Simulation summary

a single Cu adatom at an A-type step on Cu(111) with 50% Ta in the edge row, at every other site was studied in transition-state theory on RPBE with r²SCAN+rVV10's prefactor (remark: the same calculation in r2SCAN+rVV10 missed its lab check on barriers; the added element's arrangement is assumed), where its rate per path of hopping along the step's foot (25 °C) equals 1.5e+07 s⁻¹, its rate per path of hopping along the step's foot (100 °C) equals 1.8e+08 s⁻¹, its rate per path of hopping along the step's foot (250 °C) equals 3.1e+09 s⁻¹ and its rate per path of hopping along the step's foot (400 °C) equals 1.5e+10 s⁻¹.
a single Ru adatom at an A-type step on Ru(0001) was studied in transition-state theory on r²SCAN+rVV10 with PBEsol's prefactor (remark: this method missed its lab check on barriers; the slab's magnetism may be an artefact), where its rate per path of hopping along the step's foot (25 °C) equals 6e-05 s⁻¹, its rate per path of hopping along the step's foot (100 °C) equals 0.16 s⁻¹, its rate per path of hopping along the step's foot (250 °C) equals 1200 s⁻¹ and its rate per path of hopping along the step's foot (400 °C) equals 180000 s⁻¹.